Calculated properties

According to r2SCAN meta-GGA, a threefold-coordinated Si with two C and one N neighbours and an unpaired dangling bond, near the nitrided SiO2/4H-SiC(11-20) interface (0.6 Å into the 4H-SiC from interface 1, total charge 0, reaction: Si-H + NH3 → Si-NH2 + H2) (remark: one path at one site in one model; the bonds that change differ from those named; not checked against measurements) has an energy of the activated complex (ref. charge-neutral passivated site alone and free NH3) of 1.57 eV. At the r²SCAN+rVV10 on rescaled rev-vdW-DF2 geometries level, substitutional Ag at a site 0.7 Å below the Mo(111) surface (remark: the same calculation in rev-vdW-DF2 missed its lab check on pure metals) shows a substitution energy of Ag for Mo relative to bulk Ag and bulk Mo of 1.05 eV and a segregation energy relative to the equivalent site 5.2 Å below the surface (negative if this site is favored) of -1.30 eV. According to r2SCAN meta-GGA, a N–N defect pair (N_O–N_O) in argutite (GeO2) (most stable configuration of each charge state) (remark: the supercell may bias an open shell's anisotropy; not checked against measurements) has a linear strain dependence of the formation energy under in-plane biaxial tension on (001), defect charge -1, Fermi level pinned at the valence band edge of -89 meV/%, a lowest slope of formation energy vs. tensile strain among defect orientations, uniaxial stress along [100], charge -1, Fermi level at the valence band maximum of -29 meV/% and a maximum strain derivative of the defect formation energy over orientations, uniaxial tension along [100], charge state -1, Fermi level at the VBM of -19 meV/%. According to LAK on r²SCAN geometries, an In atom (bonded to 5 O at 2.12 to 2.18 Å) in a-In-Zn-O (cation ratio In:Zn = 1:5) (pristine, quenched model 3) (remark: such values missed their lab check, which had only other elements; a learned potential made the glass; the sign means little, as η is near 1) has a ¹¹⁵In quadrupolar coupling constant C_Q of 141 MHz. According to harmonic transition-state theory on rev-vdW-DF2, the reaction NiCp(NO)* + H* → Ni(NO)* + CpH* on Si-terminated NiSi2(111) precovered with 7.8 H per nm² (supercell area of 1.15 nm²) (remark: this method missed its lab check on clean surfaces' barriers; the layer rearranges into a higher form than its reference, and a lower one may exist; the surface itself rearranges; DFT didn't follow the whole path; may be too fast, as any rise to the separated fragments isn't counted) has a common logarithm of the rate constant of the forward reaction in s⁻¹ per site, at 200 °C and unit coverages of 4.3, a common logarithm of the rate constant of the forward reaction in s⁻¹ per site, at 300 °C and unit coverages of 5.8 and a common logarithm of the rate constant of the forward reaction in s⁻¹ per site, at 400 °C and unit coverages of 6.8. According to ωB97M-V//r²SCAN+rVV10, adsorbed W(CO)6 on Si(110):H with every surface Si site bearing one H (adsorbed without dissociation, 0.80/nm²) (remark: not checked against measurements) has an adsorbate binding energy E_b (more negative = stronger binding) of -0.40 eV. According to HSE06 on r²SCAN geometries, an O atom (bonded to 4 In; 3.15 Å from the defect) at an O vacancy (charge +2; the missing O was bonded to 4 In; nearest metals In at 2.1 Å, In at 2.3 Å, In at 2.6 Å, In at 2.7 Å and In at 3.3 Å) in In2O3 with an amorphous structure (remark: such values missed their lab check; a learned potential made the glass) has a C_Q (e²qQ/h) of ¹⁷O of 2.24 MHz. According to optB88-vdW//rev-vdW-DF2, the reaction Ti(cyclo[CCHCHCHCH])* → Ti* + cyclo[CCHCHCHCH]* on Si/Ti-terminated C54-TiSi2(131) (axes a < b < c) (remark: this method puts whole depositions too far uphill) has a reaction energy at infinite separation of the adsorbed species of 0.42 eV. At the TASK on r²SCAN geometries level, InP:Hg (F-43m, N_Hg = 3.1×10²⁰ cm⁻³, 1.56% of In sites) (neutral dopants in a periodic supercell, lattice constants fixed at the undoped r2SCAN+rVV10 values, without SOC) (remark: not checked against measurements) shows a dopant-induced energy shift of the lowest-lying state split from the valence-band edge of -0.346 eV, a VBM spectral weight (lowest split component) of 10 %, a shift caused by doping in the second lowest of the levels split from the top of the valence band of 0.088 eV and a share of the valence-band-edge spectral weight in the second-lowest split level of 89 %. According to r²SCAN+rVV10, a free-standing (101) film of 6 cation layers cut from tetragonal (P42/nmc) Hf0.5Zr0.5O2 (indexed on a 3.6 × 3.6 × 5.2 Å cell, Hf and Zr in alternate planes, 1×2 cell, bare, doped with 2 La for Hf and 1 O vacancy per 90 Å² cell, dopants in the outermost cation layer at the face with the lower vacuum level before doping) (remark: not checked against measurements) has a mean CN_eff(La) of 6.85, an average nearest-neighbor bond length of La of 2.452 Å, an average Bader charge on the lanthanum atoms of 2.17 e, a min. La–La pair distance of 7.17 Å, a minimum distance between La and the oxygen vacancy of 3.88 Å and an average bond vector change in regions remote from the dopants of 0.06 Å. According to r²SCAN + one-dimensional multiphonon theory with HSE06 coupling, Rh incorporated on the Ga sublattice (Rh_Ga) in zinc-blende GaAs (M_tot = 1 μ_B at q = +1, M_tot = 2 μ_B at q = 0) (remark: the spin is unsure; from an extrapolated curve; such values missed their lab check badly, and real capture can be far faster) has a direct NMP hole capture cross section, 300 K, charge state 0 of 8.7e-16 cm². At the HSE06-D3(BJ)//r²SCAN+rVV10 with a ωB97M-V cluster correction level, the reaction N-H* + InCl3 → N-InCl2* + HCl (first ligand exchange) on (0001)-oriented beta-Si3N4 with surface concentrations of 6.0 NH2/nm2 and 6.0 NH/nm2 (cell area 1.50 nm²) (remark: r2SCAN+rVV10 missed its lab check on barriers) shows an energy barrier relative to the adsorbed reactants of 0.94 eV, a TS energy relative to isolated reactants of -1.18 eV, a reverse activation energy from an intermediate of 0.33 eV and an overall E_a (max. rise from any state to a later state, incl. desorption) of 1.83 eV.